At the HSE06 + SOC level, monoclinic AuSb₂S₂ (space group P2₁/m) shows a zero-doping Seebeck coefficient at room temperature in the third most conductive principal direction of -2 uV/K, a zero-doping Seebeck coefficient at 600 K in the third most conductive principal direction of -1 uV/K and a zero-doping Seebeck coefficient at 900 K in the third most conductive principal direction of 1 uV/K.

According to r²SCAN + SOC, orthorhombic IrYGe₂ (space group Immm) (remark: The undoped crystal's own electrons and holes change the coefficient by 10 μV/K or more up to 10²¹ per cm³ at 300 K, up to 10²¹ at 600 K and up to 10²¹ at 900 K, and the second set's often at heavier doping and lower temperature too. Those values, of which some even have their sign reversed, hang on the overlap, and on giving electrons and holes the same relaxation time. HSE06 gives these bands no gap) has a S (undoped, 600 K) of -9 uV/K.

According to r²SCAN + SOC, SrGeSe2 (space group Pmc21) (remark: The undoped crystal's own electrons and holes change the coefficient by 10 μV/K or more up to 10¹⁸ per cm³ at 900 K, and the second set's often at heavier doping and lower temperature too. Those values hang on the gap, and on giving electrons and holes the same relaxation time. r2SCAN usually makes a gap too narrow. HSE06 gives these bands a gap of 1.07 eV) has an undoped thermopower at 600 K with ∇T along a of 4 uV/K.

At the HSE06 + SOC level, trigonal CaGe₂ (space group P3̄m1) shows an intrinsic Seebeck coefficient along the c axis at room temperature of -17 uV/K, an intrinsic Seebeck coefficient along the c axis at 600 K of -30 uV/K and an intrinsic Seebeck coefficient along the c axis at 900 K of -29 uV/K.

According to r²SCAN + SOC, As5Te7I (space group Cm) (remark: The undoped crystal's own electrons and holes change the coefficient by 10 μV/K or more up to 10¹⁹ per cm³ at 600 K and up to 10²⁰ at 900 K, and the second set's often at heavier doping and lower temperature too. Those values, of which some even have their sign reversed, hang on the gap, and on giving electrons and holes the same relaxation time. r2SCAN usually makes a gap too narrow. HSE06 gives these bands a gap of 0.57 eV) has a zero-doping Seebeck coefficient at room temperature in the third most conductive principal direction of -246 uV/K and a zero-doping Seebeck coefficient at 600 K in the third most conductive principal direction of -111 uV/K.

According to HSE06 hybrid DFT, PrZn3P3 (space group P63/mmc) has a S (undoped, 300 K) of -44 uV/K.

According to r²SCAN + SOC, BiCuOTe (space group P4/nmm) (remark: The undoped crystal's own electrons and holes change the coefficient by 10 μV/K or more up to 10²⁰ per cm³ at 300 K, up to 10²⁰ at 600 K and up to 10²¹ at 900 K, and the second set's often at heavier doping and lower temperature too. Those values, of which some even have their sign reversed, hang on the overlap, and on giving electrons and holes the same relaxation time. r2SCAN can close a real gap. HSE06 gives these bands a gap of 0.20 eV) has an undoped thermopower at 900 K with ∇T along a of 0 uV/K.

According to r²SCAN + SOC, monoclinic Ca₃P₂ (space group C2/m) has a S (undoped, 900 K) of -431 uV/K.

According to r²SCAN + SOC, triclinic TaZnO₃ (space group P1̄) has a S (undoped, 900 K) of -344 uV/K.

At the HSE06 + SOC level, monoclinic In₂ZnAg₂S₅ (space group Cm) shows an intrinsic Seebeck coefficient along the direction of highest electrical conductivity at 600 K of -242 uV/K, an intrinsic thermopower along the second most conductive direction at 600 K of -889 uV/K and a zero-doping Seebeck coefficient at 600 K in the third most conductive principal direction of -1084 uV/K.

At the HSE06 + SOC level, trigonal CaSb₄Te₇ (space group P3̄m1) shows an undoped thermopower at room temperature with ∇T along a of -38 uV/K, an undoped thermopower at 600 K with ∇T along a of -37 uV/K, an undoped thermopower at 900 K with ∇T along a of -17 uV/K, an intrinsic Seebeck coefficient along the c axis at room temperature of 427 uV/K and an intrinsic Seebeck coefficient along the c axis at 600 K of 398 uV/K.

At the HSE06 + SOC level, orthorhombic SnHgAg₂Se₂S₂ (space group Fmm2) shows a S (undoped, 300 K) of -640 uV/K, a S (undoped, 600 K) of -345 uV/K and a S (undoped, 900 K) of -232 uV/K.